{"compound": "AgCu8Se6", "space_group": "R-3", "system": "S substituting for Se, 1 in 12", "method": "GGA-PBEsol", "density of states within about 0.4 eV of the Fermi level [states/eV per atom]": 0.503}
{"compound": "HfNi2Si2", "space_group": "I4/mmm", "system": "In substituting for Si, 1 in 10", "method": "HISS", "density of states within about 0.4 eV of the Fermi level [states/eV per atom]": 0.347}
{"compound": "Ti2Ta2C3", "space_group": "P-1, triclinic", "method": "r²SCAN+SOC", "density of states within about 0.4 eV of the Fermi level [states/eV per atom]": 0.325}
{"compound": "RuPt12Pd3", "space_group": "P4/mmm, tetragonal", "system": "Ga_Pt center (site 3 of 5), 1-in-24 replacement", "method": "HSE12", "density of states within about 0.4 eV of the Fermi level [states/eV per atom]": 0.846}
{"compound": "Mg2AuAg", "space_group": "Fm-3m, cubic", "method": "HSE06 hybrid DFT", "density of states within about 0.4 eV of the Fermi level [states/eV per atom]": 0.242}
{"compound": "Sc2Co3Si", "space_group": "P6_3/mmc, hexagonal", "system": "neutral V_Sc center, simulation box of 36 atoms", "method": "GGA-PBEsol", "density of states within about 0.4 eV of the Fermi level [states/eV per atom]": 1.067}
{"compound": "L12 Ni3Ge", "space_group": "Pm-3m, cubic", "method": "HSE12s", "density of states within about 0.4 eV of the Fermi level [states/eV per atom]": 0.438}
{"compound": "Ca3Cu2Zn2Sb4", "space_group": "P-3m1, trigonal", "method": "r2SCAN meta-GGA", "remark": "doubtful: the average over energy may be far from the value at the Fermi level itself, and can even change the other way", "density of states within about 0.4 eV of the Fermi level [states/eV per atom]": 0.067}
{"compound": "Mg2La2Sb2N", "space_group": "I4/mmm, tetragonal", "method": "r²SCAN+D3(BJ)", "density of states within about 0.4 eV of the Fermi level [states/eV per atom]": 0.336}
{"compound": "ordered RuGe0.125Si0.875", "space_group": "P4/mmm, tetragonal", "system": "Sb_Si center (site 5 of 5), Sb doping level: 7.14%", "method": "GGA-PBEsol", "density of states within about 0.4 eV of the Fermi level [states/eV per atom]": 0.221}
{"compound": "Sc2CoNiGa10", "space_group": "P4/mmm", "system": "neutral Sc vacancy, 28-atom cell", "method": "DFT-LDA", "density of states within about 0.4 eV of the Fermi level [states/eV per atom]": 0.359}
{"compound": "Pd3In7", "space_group": "Im-3m, cubic", "system": "As_Pd center, 1-in-12 replacement", "method": "r2SCAN meta-GGA", "remark": "doubtful", "density of states within about 0.4 eV of the Fermi level [states/eV per atom]": 0.245}
{"compound": "Ge5Si4C", "space_group": "Cm, monoclinic", "system": "neutral Si_i center, simulation box of 30 atoms", "method": "HISS", "density of states within about 0.4 eV of the Fermi level [states/eV per atom]": 0.059}
{"compound": "NpOI", "space_group": "P4/nmm, tetragonal", "method": "r²SCAN+D3(BJ)", "remark": "doubtful", "density of states within about 0.4 eV of the Fermi level [states/eV per atom]": 0.807, "spin polarisation near the Fermi level [%]": 100}
{"compound": "NbW3S4Se4", "space_group": "P-6m2, hexagonal", "system": "neutral V_Se center (site 1 of 2), simulation box of 36 atoms", "method": "r²SCAN+rVV10", "density of states within about 0.4 eV of the Fermi level [states/eV per atom]": 0.245}
{"compound": "MoPt3", "space_group": "P4/mmm, tetragonal", "system": "neutral V_Pt center (next to 12 Pt), simulation box of 36 atoms", "method": "OFR2", "density of states within about 0.4 eV of the Fermi level [states/eV per atom]": 0.874}
{"compound": "Sc4CuC2Sb", "space_group": "P-6m2", "system": "Ge substituting for Sb, 1 in 4", "method": "HSE06 hybrid DFT", "remark": "doubtful: the cells may differ in a second way, such as a distortion that only some of them made, so their differences needn't come from the stated change", "density of states within about 0.4 eV of the Fermi level [states/eV per atom]": 0.409}
{"compound": "La2ZnN2", "space_group": "I4/mmm, tetragonal", "system": "P_N center, 1-in-10 replacement", "method": "HSE12", "density of states within about 0.4 eV of the Fermi level [states/eV per atom]": 0.231}
{"compound": "Co2NiCuAl4", "space_group": "Amm2, orthorhombic", "system": "Ga_Al center (site 1 of 2), 1-in-16 replacement", "method": "HISS", "density of states within about 0.4 eV of the Fermi level [states/eV per atom]": 0.204}
{"compound": "ScTi3", "space_group": "Pmmn, orthorhombic", "system": "neutral V_Ti center (site 1 of 2), simulation box of 32 atoms", "method": "vdW-DF", "density of states within about 0.4 eV of the Fermi level [states/eV per atom]": 1.391}
{"compound": "Ta2Mo", "space_group": "I4/mmm, tetragonal", "method": "OFR2", "density of states within about 0.4 eV of the Fermi level [states/eV per atom]": 0.951}
{"compound": "MgZr2Al", "space_group": "P4/mmm, tetragonal", "system": "neutral Ar_i center, simulation box of 36 atoms", "method": "HSE12s", "density of states within about 0.4 eV of the Fermi level [states/eV per atom]": 0.630}
{"compound": "Zr4PtIn2Ga", "space_group": "I4/mmm, tetragonal", "method": "HSE06 hybrid DFT", "density of states within about 0.4 eV of the Fermi level [states/eV per atom]": 0.544, "energy of mixing from Zr4PtIn3 and Zr4PtGa3 in the P4/mmm structure [meV/atom]": 16.02}
{"compound": "L21 TiPd2Al", "system": "Hf_Ti center, 1-in-8 replacement", "method": "BEEF-vdW", "density of states within about 0.4 eV of the Fermi level [states/eV per atom]": 0.758}